First-principles data

LDA run on C9H6AuClN3PS3 (P-1), at 4 GPa finished: hole mass (harmonic mean over directions) = 1.618 m_e
r2SCAN run on L21 Co2FeAl, +0.8% biaxial strain in the (110) plane finished: net magnetic moment = 1.3 μB/atom; vs measured: unstrained Co2FeAl (L2_1, Fm-3m): saturation moment per atom 1.32 μB (4 K)
r2SCAN run on Cu2GeSe2Te (Imm2) finished: volume = 23 Å³/atom
SevenNet-0 (machine-learned potential) run on PtCu3Al6 (P3m1) (remark: without LO-TO splitting) finished: highest zone-center phonon frequency = 341 cm-1
r2SCAN run on Pt5Ag3 (Amm2), +1% biaxial strain in the (001) plane finished: density of states within about 0.2 eV of the Fermi level = 0.770 states/eV per atom, energy relative to the unstrained cell = 2.990 meV/atom, mean in-plane stress, positive in tension = 2.978 GPa
PBEsol run on orthorhombic Sr2Ge, on the lattice of Sr2Si (remark: doubtful: the gap is so narrow that the bands may be inverted) finished: hole mass (harmonic mean over directions) = 0.187 m_e
r2SCAN run on TiRu3Al5 (Imm2), at 5 GPa finished: volume = 16 Å³/atom
mBEEF run on ordered BaAu3Si0.5Ge0.5 (P4mm) finished: density of states within about 0.2 eV of the Fermi level = 0.466 states/eV per atom